First-principles data

4H-SiC [P63mc], Sc on Si's site next to Si on C's site, 4H polytype, charge 0, spin 1/2, on the quasi-cubic site of C and the quasi-cubic site of Si, about C3v symmetry, nucleus: Sc with 4 C at 2.07 to 2.28 Å and 4 Si at 2.53 to 2.63 Å, part of the defect, 2.53 Å from the atom with the most spin | r2SCAN on HSE06 geometries | Voronoi spin population of the atom: 0.168 electrons
m-HfO2, Si_Hf-Sn_Hf complex, charge -1, spin 1/2, about C1 symmetry, nucleus: Sn with 6 O at 2.05 to 2.44 Å, part of the defect and with the most spin | r2SCAN on HSE06 geometries (remark: this charge is never the stable one) | Voronoi spin population of the atom: 0.404 electrons
monoclinic ZrO2 [P21/c, monoclinic], point defect Ta_Zr, charge 0, spin 1/2, about C1 symmetry, nucleus: Zr with 7 O at 2.05 to 2.28 Å, 3.44 Å from the atom with the most spin | HSE06 | Voronoi spin population of the atom: 0.012 electrons | PAW-sphere s spin population of the atom: 0.003 electrons | d contribution to the site's PAW-sphere spin magnetisation: 0.009 electrons
diamond cubic Si, point defect Cl_Si, charge 0, spin 1/2, about C1 symmetry, nucleus: Si with 4 Si at 2.35 to 2.36 Å, 3.63 Å from the atom with the most spin | r2SCAN on HSE06 geometries (remark: may be spin-contaminated) | Voronoi spin population of the atom: 0.033 electrons
hexagonal La2O3 [P-3m1], Co on La's site, charge +2, spin 3, about Cs symmetry, nucleus: La with 7 O at 2.32 to 2.77 Å, 3.38 Å from the atom with the most spin, mean of 2 alike | DD-PBE0 on HSE06 geometries (remark: a lower, rearranged state exists) | Voronoi spin population of the atom: -0.001 electrons
ordered Hf0.5Zr0.5O2 [Pc, monoclinic], Al_Zr-F_O complex, polar orthorhombic phase, Hf and Zr in alternate (001) planes, charge -1, spin 1/2, on the O site with 1 Hf and 2 Zr at a mean 2.11 Å, about C1 symmetry, nucleus: Zr with 7 O at 2.06 to 2.29 Å, 3.49 Å from the atom with the most spin | HSE06 | Voronoi spin population of the atom: 0.052 electrons | PAW-sphere s spin population of the atom: 0.003 electrons | d contribution to the site's PAW-sphere spin magnetisation: 0.036 electrons
cubic GaP, S_P-V_Ga complex, charge -1, spin 1/2, about Cs symmetry, nucleus: P with 4 Ga at 2.36 to 2.38 Å, 3.97 Å from the atom with the most spin, mean of 2 alike | PBEsol on HSE06 geometries | Voronoi spin population of the atom: 0.023 electrons
sapphire (Al2O3), Ga_Al-Si_Al complex, charge 0, spin 1/2, about C3 symmetry, nucleus: Si with 6 O at 1.81 to 1.82 Å, part of the defect, 2.9 Å from the atom with the most spin | DD-PBE0 on HSE06 geometries (remark: this charge is never the stable one) | Voronoi spin population of the atom: -0.001 electrons
beta-Si3N4 [P63/m], Nb on Si's site, charge -1, spin 1, about Cs symmetry, nucleus: Si with 4 N at 1.69 to 1.75 Å, 3.34 Å from the atom with the most spin, mean of 2 alike | r2SCAN on HSE06 geometries | Voronoi spin population of the atom: 0.010 electrons
α-Ge, point defect Cr_Ge, at the measured lattice, charge -1, spin 3/2, about C3v symmetry, nucleus: Ge with 4 Ge at 2.42 to 2.45 Å, 4.12 Å from the atom with the most spin, mean of 3 alike | DD-PBE0 on HSE06 geometries (remark: may be spin-contaminated; sensitive to the k-mesh) | Voronoi spin population of the atom: 0.013 electrons
β-Ga2O3 [C2/m, monoclinic], point defect Ir_Ga, charge +1, spin 1/2, on the Ga site with 6 O at a mean 2.00 Å, about Cs symmetry, nucleus: Ir with 6 O at 1.95 to 2.04 Å, part of the defect and with the most spin | PBEsol on HSE06 geometries | Voronoi spin population of the atom: 0.600 electrons
HfSiO4 [I41/amd], B on Si's site next to a vacancy of O, charge +2, spin 1/2, about Cs symmetry, nucleus: Hf with 7 O at 2.08 to 2.25 Å, 2.25 Å from the atom with the most spin | DD-PBE0 on HSE06 geometries | Voronoi spin population of the atom: -0.011 electrons